Task: estimate the harmonic transition-state theory on r2SCAN+rVV10//rev-vdW-DF2 result for the reaction Ir(Me-amd)(CO)2* → Ir(Me-amd)(CO)* + CO* on Ir(111) precovered with 5.6 NH per nm² (1.61 nm² cell, Me-amd: N,N'-dimethylacetamidinate) (remark: the same calculation in rev-vdW-DF2 missed its lab check on clean surfaces' barriers; the layer has a lower arrangement that the search missed; the saddle has no imaginary mode on a rigid slab; the layer rearranges into a higher form than its reference, and a lower one may exist; the search may have missed a lower arrangement of the layer; may be too fast, as any rise to the separated fragments isn't counted).
Answer: log10(k1/s⁻¹), forward step, T = 200 °C 8.3, log10(k1/s⁻¹), forward step, T = 300 °C 9.1, log10(k1/s⁻¹), forward step, T = 400 °C 9.7 and log10(reaction probability per collision from the gas) at 300 °C, site blocking by the layer ignored 0.0

Q: What does harmonic transition-state theory on rev-vdW-DF2 give for the reaction Ni(CH2CHCH2)(Cp)* → Ni(CH2CCH2)(Cp)* + H* on Si-terminated NiSi2(111) precovered with 7.8 Cl per nm² (surface cell area 1.15 nm²) (remark: this method missed its lab check on clean surfaces' barriers; the surface itself rearranges; the layer rearranges into a higher form than its reference, and a lower one may exist; may be too fast, as any rise to the separated fragments isn't counted)?
A: The log10(k1/s⁻¹), forward step, T = 200 °C is -18.4, the log10(k1/s⁻¹), forward step, T = 300 °C is -13.1, the log10(k1/s⁻¹), forward step, T = 400 °C is -9.4 and the log10(reaction probability per collision from the gas) at 300 °C, site blocking by the layer ignored is -24.7.

Task: estimate the harmonic transition-state theory on rev-vdW-DF2 result for the elementary step Al(CH3CH(CH2)CH3)2(CH2CHCH2)* → Al(CH3CH(CH2)CH3)2* + CH2CHCH2* on the Al-terminated NiAl(100) surface (remark: this method missed its lab check on barriers).
Answer: log10(k1/s⁻¹), forward step, T = 200 °C 9.9, log10(k1/s⁻¹), forward step, T = 300 °C 10.5, log10(k1/s⁻¹), forward step, T = 400 °C 10.8, log10 of the backward rate constant in site⁻¹ s⁻¹ at 300 °C and unit coverages 5.7 and common logarithm of the reaction probability per molecule striking the surface from the gas at 300 °C 0.0

Task: estimate the harmonic transition-state theory on RPBE//rev-vdW-DF2 result for the reaction Al(EtCp)I2* → AlI2* + (EtCp)* on Al/Co-terminated CoAl(110) (remark: a bond is so stretched that an adsorbate may be little more than its pieces; an adsorbate's ring lies on the surface, and has nearly left its metal; the program warned about an electronic state; the barrier may be far too high, as the path may not begin at the reactant's lowest pose).
Answer: log10(k1/s⁻¹), forward step, T = 200 °C -1.0, log10(k1/s⁻¹), forward step, T = 300 °C 1.6 and log10(k1/s⁻¹), forward step, T = 400 °C 3.4